Simulation summary

At the DFT (r2SCAN) level, a neutral yttrium antisite on the vanadium site (Y_V) in hexagonal YVN2 (space group P6_3/mmc, #194) (32 atoms/cell) shows an average outward displacement of the defect's nearest neighbors of 0.127 angstrom and a max. displacement of host atoms of 0.127 angstrom.

According to DFT (r2SCAN), a neutral vacancy on the nickel sublattice (V_Ni) (site 4 of 4) in tetragonal Pt2PdNi9 (space group P4/mmm, #123) (48 atoms/cell) has an average outward displacement of the defect's nearest neighbors of -0.019 angstrom and a max. displacement of host atoms of 0.083 angstrom.

According to r2SCAN+D3(BJ), a neutral selenium antisite on the tantalum site (Se_Ta) (site 2 of 2) in trigonal Ta2W2SSe7 (space group P3m1, #156) (36 atoms/cell) has an average outward displacement of the defect's nearest neighbors of 0.155 angstrom and a max. displacement of host atoms of 0.193 angstrom.

At the DFT (r2SCAN) level, a neutral iridium antisite on the silver site (Ir_Ag) in tetragonal Ba2IrAgC (space group P4/mmm, #123) (30 atoms/cell) shows an average outward displacement of the defect's nearest neighbors of -0.187 angstrom and a max. displacement of host atoms of 0.187 angstrom.

According to DFT (r2SCAN), a neutral Ca vacancy in CaRh2Ge2 (space group I4/mmm) (25-atom cell) has an average outward displacement of the defect's nearest neighbors of -0.001 angstrom and a max. displacement of host atoms of 0.052 angstrom.

According to DFT (r2SCAN), a neutral Ta vacancy in TaFeAs (space group Pnma) (24-atom cell) has an average outward displacement of the defect's nearest neighbors of -0.045 angstrom and a max. displacement of host atoms of 0.289 angstrom.

According to DFT (r2SCAN), a neutral vacancy on the cobalt sublattice (V_Co) (next to 6 Co) in rhombohedral Ta4Co7Ag (space group R-3m, #166) (36 atoms/cell) has an average outward displacement of the defect's nearest neighbors of -0.063 angstrom and a max. displacement of host atoms of 0.071 angstrom.

According to DFT (r2SCAN), a neutral silver antisite on the calcium site (Ag_Ca) in tetragonal CaAgAl6 (space group P4/mmm, #123) (32 atoms/cell) has an average outward displacement of the defect's nearest neighbors of -0.039 angstrom and a max. displacement of host atoms of 0.211 angstrom.

At the DFT (r2SCAN) level, a neutral In vacancy (site 2 of 4) in In9SnBi2 (space group P4/mmm) (24-atom cell) shows an average outward displacement of the defect's nearest neighbors of -0.092 angstrom and a max. displacement of host atoms of 0.196 angstrom.

According to DFT (r2SCAN), a neutral Se vacancy (site 1 of 2) in La4BiAsSe2 (space group P2/m) (32-atom cell) has an average outward displacement of the defect's nearest neighbors of 0.062 angstrom and a max. displacement of host atoms of 0.083 angstrom.

According to DFT (r2SCAN), a neutral Ti-on-Al antisite in gamma-TiAl (space group P4/mmm) (32-atom cell) has an average outward displacement of the defect's nearest neighbors of -0.011 angstrom and a max. displacement of host atoms of 0.025 angstrom.

At the DFT (r2SCAN) level, a neutral vacancy on the cobalt sublattice (V_Co) (next to 3 Al and 9 Co) in hexagonal Co5Al (space group P-62m, #189) (36 atoms/cell) shows an average outward displacement of the defect's nearest neighbors of -0.021 angstrom and a max. displacement of host atoms of 0.298 angstrom.